## V_O + 2 H near the a-HfO2/a-In3GaZn2O8 interface, depth in a-HfO2 = 0.0 Å, relative to interface 2
TASK results
remark: one site in one model; the glass itself may hold the carrier; the passivant doesn't stay bonded at the defect; a nearby site is lower; a lower state of another sort isn't counted; includes a wider rearrangement of the stack; the same calculation in HSE06 missed its lab check
trap energy ET − EV for the +4/+2 transition, with respect to the a-In3GaZn2O8 valence band: 1.52 eV

## V_O with added N near the a-Al2O3/a-In3GaZn2O8 interface, depth in a-Al2O3 = 0.4 Å, relative to interface 2
TASK results
remark: one site in one model; a metastable level in HSE06; the same calculation in HSE06 missed its lab check
trap energy ET − EV for the 0/-1 transition, with respect to the a-In3GaZn2O8 valence band: 0.58 eV